compound  space group  case  functional  remark  result
CaBi<sub>2</sub>O<sub>4</sub>  C2/m, #12  lanthanum substitutional on calcium, growth conditions most conducive to defect formation  r2SCAN with HSE06 band edges  -  formation energy with Fermi level at valence band top (charge +1) -1.35 eV; formation energy with Fermi level at valence band top (charge 0) 1.54 eV; formation energy with Fermi level at valence band top (charge -1) 5.02 eV
Ag3TaS4  P-43m  Cl on S's site  HSE06  further charges may be stable  transition level above valence band (+1/-1) 1.64 eV; transition level below conduction band (+1/-1) 1.14 eV
AgZn<sub>2</sub>GaS<sub>4</sub>  I-42m, #121  (101) face, top layer a half-occupied layer of Ag, then S, from the bulk band edges  r²SCAN  -  electron affinity 4.00 eV
LaAsO4  I41/a  Mg on La's site, in the growth that favours it most  r2SCAN with HSE06 band edges  -  formation energy with Fermi level at valence band top (charge +1) 1.99 eV; formation energy with Fermi level at valence band top (charge 0) 2.83 eV; formation energy with Fermi level at valence band top (charge -1) 4.25 eV
cubic yttria  -  manganese substitutional on yttrium, Wyckoff site 8a, x = 0, y = 0, z = 0  HSE06  -  emission width at 300 K (electron capture at charge 0) 0.82 eV
Nb<sub>3</sub>P  I-4, #82  (110) face, top layer Nb, then Nb, Nb and P  r²SCAN  -  surface energy 2.07 J/m²
Ti<sub>5</sub>Ga<sub>4</sub>  P6<sub>3</sub>/mcm, #193  (10-10) face, top layer Ti, then Ti and Ga and, on the other side, top layer TiGa<sub>2</sub>, then Ti  r²SCAN  -  mean surface energy 1.78 J/m²; mean tensile surface stress averaged over directions 2.4 N/m
In2CrTiF8  P-1  (1-11) surface, ending in half a plane of In2F2 over F, F, F, CrTi, F, F, F and In2F2  r2SCAN+U+rVV10  -  moment within spheres of topmost atoms (Ti) 0.02 μB; moment within spheres of topmost atoms (Cr) 3.03 μB
bixbyite In2O3  Ia-3  Mg on In's site next to N on O's site  r²SCAN  the host may rearrange around Mg_In–N_O(+4)  binding energy (positive if they attract) (Mg_In(0) + N_O(+4) → Mg_In–N_O(+4)) 2.11 eV
LiInMo3O8  P3m1  In on Mo's site  r2SCAN with HSE06 band edges  further charges may be stable  unpaired electrons (charge +1) 0.00; unpaired electrons (charge 0) 1; unpaired electrons (charge -1) 0.00
CuP<sub>2</sub>Se  Pbca, #61  nitrogen substitutional on selenium  r2SCAN+rVV10 with HSE06 band edges  -  emission width at 300 K (hole capture at charge -1) 0.18 eV
HoPt<sub>2</sub>  Fd-3m, #227  (100) face, top layer a half-occupied layer of Ho, then 2 Pt  r²SCAN  -  outer atoms move out from slab middle (Ho) -0.23 Å
Sm<sub>2</sub>O<sub>2</sub>(CN<sub>2</sub>)  P-3m1, #164  nitrogen vacancy  r2SCAN with HSE06 band edges  further charges may be stable; 4f levels left out  transition level above valence band (-2/-3) 4.87 eV; transition level below conduction band (-2/-3) 0.17 eV
CrVO4-type indium vanadate  -  -  r²SCAN  -  nearest neighbours (V–O) 1.66 Å; nearest neighbours (In–O) 2.14 Å
Ga27As26N  P1  Si on Ga's site, site 1a at 0.26 0.52 0.93, in the growth that favours it most  r2SCAN with HSE06 band edges  -  formation energy with Fermi level at valence band top (charge +1) 1.52 eV; formation energy with Fermi level at valence band top (charge 0) 2.58 eV
hafnon (hafnium silicate)  -  aluminum substitutional on silicon paired with a titanium substitutional on hafnium  HSE06  shallow levels aren't counted  highest stable charge 2 e; lowest stable charge -3 e
Sr3CaN2  C2/m  -  r2SCAN+rVV10  -  exfoliation energy 62.9 meV/Å²; exfoliation energy 256 meV/atom; exfoliation energy from a better stacking 63.2 meV/Å²; layer states at Fermi level 0.47 per eV per atom; layer work function 3.56 eV
Ag0.75Cu2.25PS4  Pmn21  random alloy  HSE06  -  gaps to the conduction edge at other points (near k = (0, 0, 0.4)) 2.38 eV
gallium vanadate  Cmcm, #63  gallium vacancy  r2SCAN with HSE06 band edges  further charges may be stable  transition level above valence band (-1/-2) 1.67 eV; transition level below conduction band (-1/-2) 3.09 eV; transition level above valence band (-2/-3) 1.75 eV; transition level below conduction band (-2/-3) 3.01 eV
α-aluminum oxide  -  silicon substitutional on aluminum paired with a zirconium substitutional on aluminum  HSE06  some electrons of Si_Al–Zr_Al(-3) may be the host's own; some electrons of Si_Al(-2) may be the host's own  binding energy (positive if they attract) (Si_Al(-2) + Zr_Al(-1) → Si_Al–Zr_Al(-3)) 1.76 eV
zinc blende gallium arsenide  -  selenium substitutional on arsenic paired with a tellurium substitutional on arsenic  HSE06  -  binding energy (positive if they attract) (Fermi level at the valence band's top) -0.28 eV; binding energy (positive if they attract) (Fermi level at mid-gap) -0.28 eV; binding energy (positive if they attract) (Fermi level at the conduction band's bottom) -0.28 eV; binding energy (positive if they attract) (between neutral defects) -0.28 eV
Ge<sub>x</sub>Sn<sub>1−x</sub>S (x = 0.625)  Pnma, #62  random solid solution  HSE06  -  gaps to the conduction edge at other points (Γ) 1.67 eV; gaps to the conduction edge at other points (near k = (0, 0.48, 0.09)) 1.68 eV; gaps to the conduction edge at other points (near k = (0, 0.38, 0.22)) 1.75 eV
D019 WIr<sub>3</sub>  P6<sub>3</sub>/mmc, #194  (0001) face, top layer WIr<sub>3</sub>, then WIr<sub>3</sub>  r²SCAN  -  outer atoms move out from slab middle (W) -0.11 Å; outer atoms move out from slab middle (Ir) -0.04 Å
Ca2SiSe4  Pnma  (100) surface, ending in Ca over 2 Se, from the bulk band edges  HSE06  -  ionization potential 6.91 eV
tetragonal TbCo₄B₄  P4₂/nmc  (100) facet, B-terminated, with half a layer of Co and TbCo₂B₂ beneath  r²SCAN  -  outer atoms move out from slab middle (B) -0.39 Å
CuCoO3  R-3  (01-12) surface, ending in 2 O over CuCo, from the bulk band edges  HSE06  -  ionization potential 6.89 eV
YAgSe<sub>2</sub>  P2<sub>1</sub>2<sub>1</sub>2<sub>1</sub>, #19  silver-on-yttrium antisite defect, growth conditions most conducive to defect formation  r2SCAN with HSE06 band edges  further charges may be stable  formation energy with Fermi level at valence band top (charge -1) 1.75 eV; formation energy with Fermi level at valence band top (charge -2) 1.95 eV
NiVO<sub>3</sub>  P-1, #2  (001) face, top layer Ni, then 3 O, from the bulk band edges  r2SCAN+U  -  ionization potential 4.46 eV
strontium metaniobate  P2<sub>1</sub>/c, #14  neutral oxygen vacancy, in the oxygen-rich limit, 4e position at fractional coordinates 0.25, 0.03, 0.65  r²SCAN  -  unrelaxed formation energy 6.55 eV
gallium phosphide  -  sulfur–vacancy pair moving on the phosphorus sublattice, zinc-blende, doubly positive  CCSD(T) embedded in RPA+  The guest and the vacancy have formal charges of one sign, so they may repel, and be kept together only by the definition; The program warned of gap_may_close; The region's orbitals weren't clearly set apart from the rest in both structures, so the two regions may not be alike; The program warned of embedding_orbital_count_uncertain and gap_may_close; this method missed its lab check  migration barrier (in all three dimensions) 2.60 eV
Ruddlesden–Popper Ba<sub>3</sub>Sn<sub>2</sub>O<sub>7</sub>  -  interstitial tin  HSE06  further charges may be stable  transition level above valence band (+4/+2) 2.14 eV; transition level below conduction band (+4/+2) 1.40 eV; transition level above valence band (+2/+1) 3.47 eV; transition level below conduction band (+2/+1) 0.07 eV; transition level above valence band (+1/0) 3.52 eV; transition level below conduction band (+1/0) 0.02 eV
Y<sub>2</sub>MoO<sub>6</sub>  P4<sub>2</sub>/mnm, #136  (110) face, top layer O, then 2 O  r²SCAN  -  surface energy 0.86 J/m²